{"formula": "Cs2ZrBr5Cl", "sg": "No. 8", "xc": "r2SCAN", "average distance between each Cl atom and its closest neighbour [Å]": 2.460, "average distance between each Br atom and its closest neighbour [Å]": 2.642}
{"formula": "YNi2SiP", "sg": "No. 107", "xc": "r2SCAN", "average volume per atom [A^3/atom]": 14.3}
{"formula": "Mg2HgPb", "sg": "No. 225", "xc": "HSE06", "computed bandgap [eV]": 0.00}
{"formula": "SrMgZnIn2", "sg": "No. 119", "xc": "r2SCAN", "mass density [g/cm^3]": 5.203, "average nearest-neighbor distance [Å]": 2.971, "lattice parameter along the a axis [Å]": 4.606, "unit-cell edge length c [Å]": 12.24, "average In-site bond length (5 nearest neighbors) [Å]": 2.830}
{"formula": "TiMnTe4", "sg": "No. 164", "case": "2 GPa", "xc": "r2SCAN", "total magnetic moment per atom [μ_B/atom]": 0.51}
{"formula": "GaGe2P", "sg": "No. 122", "xc": "PET-OMat-S (machine-learned potential)", "average volume per atom [A^3/atom]": 22.6}
{"formula": "Zn2STe", "sg": "No. 115", "case": "under uniaxial strain of +1.6% in the [001] direction, other dimensions fixed", "xc": "LDA", "elastic strain energy [meV atom⁻¹]": 1.562, "applied uniaxial stress (σ > 0 for tension) [GPa]": 1.417}
{"formula": "Hg3SSe2", "sg": "No. 36", "xc": "Stillinger-Weber (force field)", "incompressibility [GPa]": 57}
{"formula": "FrScS2", "sg": "No. 194", "xc": "PET-MAD-S 1.6 (machine-learned potential)", "wavenumber of the lowest-lying optical phonon at the Brillouin zone centre (negative if imaginary) [cm-1]": 29.54}
{"formula": "ZrAgNi4", "sg": "No. 216", "xc": "vdW-DF-C09", "density of electronic states g(E) within roughly 0.2 eV on either side of the Fermi level [states/eV per atom]": 0.667}
{"formula": "CdCuAg4", "sg": "No. 12", "xc": "PBEsol", "incompressibility [GPa]": 117}
{"formula": "delta-WN", "sg": "P-6m2", "xc": "vdW-DF-cx", "density of electronic states g(E) within roughly 0.4 eV on either side of the Fermi level [states/eV per atom]": 0.534}
{"formula": "Co4Ga3Ge", "sg": "P4/mmm", "xc": "PBEsol", "total magnetic moment per atom [μ_B/atom]": 0.19}
{"formula": "PdGeS4", "sg": "No. 12", "xc": "r²SCAN+D3(BJ)", "average volume per atom [A^3/atom]": 19.0}
{"formula": "Ti6O", "sg": "No. 162", "case": "(11-20) biaxial strain, ε = +2%", "xc": "r2SCAN", "lattice strain Δd/d0 of the (11-20) planes [%]": -1.712}
{"formula": "In3PAsSb", "sg": "No. 44", "xc": "PBEsol", "average volume per atom [A^3/atom]": 29.2}
{"formula": "SrScIr4", "sg": "F-43m", "xc": "PET-OMat-S (machine-learned potential)", "remark": "without LO-TO splitting", "highest phonon wavenumber at q = 0 (without LO–TO splitting) [cm-1]": 213}
{"formula": "Ti2C", "sg": "No. 136", "xc": "PBEsol+DMFT", "computed bandgap [eV]": 0.00}
{"formula": "Ga2Al3N5", "sg": "No. 160", "case": "(0001) biaxial strain, ε = -2.4%", "xc": "r2SCAN", "average volume per atom [A^3/atom]": 10.4}
{"formula": "CaCdAsH", "sg": "No. 186", "case": "+0.5% strain applied along the [11-20] axis", "xc": "r2SCAN", "average volume per atom [A^3/atom]": 20.3}
{"formula": "Ba2ScSnO6", "sg": "No. 225", "xc": "TM", "average volume per atom [A^3/atom]": 14.5}
{"formula": "wurtz-stannite Cu2ZnSiS4", "case": "(001) biaxial strain, ε = +1.5%", "xc": "DD-RSH-CAM", "computed direct band gap [eV]": 3.204, "measured": "unstrained Cu2ZnSiS4 (wurtz-stannite, Pmn21): smallest direct gap 3.39 eV (single crystal, E perpendicular to c, extrapolated to 0 K, piezoreflectance)"}
{"formula": "wurtzite BeS", "case": "(0001) biaxial strain, ε = +1%", "xc": "HSE06", "computed bandgap [eV]": 4.79, "measured": "unstrained BeS (F-43m): band gap 5.5 eV"}
{"formula": "SrFeRhP2", "sg": "No. 119", "xc": "PBEsol", "remark": "without LO-TO splitting", "highest phonon wavenumber at q = 0 (without LO–TO splitting) [cm-1]": 401}
{"formula": "CaSn2Se3", "sg": "No. 71", "xc": "PET-OMat-S+D3(BJ) (machine-learned potential)", "remark": "without LO-TO splitting", "highest phonon wavenumber at q = 0 (without LO–TO splitting) [cm-1]": 192}
{"formula": "Al4PSb3", "sg": "Amm2", "xc": "PET-OMAD-S (machine-learned potential)", "average volume per atom [A^3/atom]": 26.7}
{"formula": "TaRhGe", "sg": "No. 216", "xc": "PBEsol", "VRH Poisson's ratio": 0.331, "polycrystalline longitudinal sound velocity [km s⁻¹]": 5.151, "vt (polycrystal) [km s⁻¹]": 2.589, "ΘD (elastic) [K]": 334.9}
{"formula": "SrMg2Sb2O8", "sg": "No. 148", "xc": "MACE-MPA-0 (machine-learned potential)", "wavenumber of the lowest-lying optical phonon at the Brillouin zone centre (negative if imaginary) [cm-1]": -77.84}
{"formula": "TaCoSi", "sg": "No. 63", "xc": "PBEsol+DMFT", "long-time d-shell moment in the paramagnet (maximum over sites) [Bohr magnetons]": 0.109, "largest instantaneous d-electron local moment [Bohr magnetons]": 1.386, "ratio of the quasiparticle effective mass to the band mass": 1.181}
{"formula": "DyIrSi3", "sg": "No. 107", "case": "under uniaxial strain of +2% in the [100] direction, other dimensions fixed", "xc": "PBEsol", "density of electronic states g(E) within roughly 0.2 eV on either side of the Fermi level [states/eV per atom]": 1.637, "DOS spin polarization near EF [%]": -84.15, "maximum spin magnetic moment on a single atom [Bohr magnetons]": 4.657, "elastic strain energy [meV atom⁻¹]": 4.396, "applied uniaxial stress (σ > 0 for tension) [GPa]": 4.052, "measured": "unstrained DyIrSi3 (I4mm): ordered moment 8.7 μB (for Dy, average moment, incommensurate modulated structure, 161Dy Mossbauer)"}
{"formula": "HfTi2O6", "sg": "No. 162", "xc": "PBEsol", "remark": "doubtful: two programs disagree under PBEsol", "static dielectric constant": 78.0}
{"formula": "ZnTlAlSe3Te", "sg": "P1", "xc": "PBEsol", "direction-averaged hole mass mh (harmonic mean) [m_0]": 0.121, "G_VRH [GPa]": 17.76, "Young's modulus (Voigt–Reuss–Hill average) [GPa]": 45.63, "VRH Poisson's ratio": 0.285, "polycrystalline longitudinal sound velocity [km s⁻¹]": 3.184}